rVV10 predicts that a 2D form of monoclinic RhBr₃ (C2/m, No. 12) (4 layers) has a valence band maximum below the vacuum level of 6.12 eV. HSEsol predicts that a 2D form of rhombohedral CaZnAsCl (R3̄m, No. 166) (1 layer) has a valence band maximum below the vacuum level of 5.29 eV. HSEsol gives the (101) surface of AgAlSe2 (P42/m) (8.6 Å film) a valence band maximum below the vacuum level of 6.50 eV. LDA predicts that a 2D form of monoclinic Sb₂Te₅ (C2/m, No. 12) (1 layer) has a valence band maximum below the vacuum level of 5.42 eV. HSE06 gives a neutral Cu vacancy in a sheet of CuSO4 (24-atom cell) a valence band maximum below the vacuum level of 9.34 eV. HSE12s gives the (11-20) surface of Ca2Au2PSb (P3m1) (6.7 Å film) (remark: doubtful: this k-mesh is coarse for a metal) a valence band maximum below the vacuum level of 4.65 eV. HSE12 predicts that a 2D form of InSnTe has a valence band maximum below the vacuum level of 5.23 eV. WC predicts that the (001) surface of SnS (P212121) (13.9 Å film) (remark: doubtful: the cells may differ in a second way, such as a distortion that only some of them made, so their differences needn't come from the stated change) has a valence band maximum below the vacuum level of 4.61 eV. In experiments on SnS (Pnma), the ionisation energy is 4.71 eV (single crystal, 300 K, XPS).